First-principles data

compound  symmetry  method  remark  energy of mixing from Nb5O2 and Nb5Se2 in the I4/mmm structure [meV/atom]
Nb$_{5}$SeO  Cmmm  MACE-MPA-0 (machine-learned potential)  doubtful: it includes the strain energy of another functional's geometry  76.93